At the DFT (LDA) level, NbTi₃Si₄ (space group Pm, no. 6) shows a mean atomic volume of 14.4 A^3/atom.
According to SevenNet-0 (machine-learned potential), Li₂SnMoO₆ (space group R-3, no. 148) has a mean atomic volume of 11.0 A^3/atom.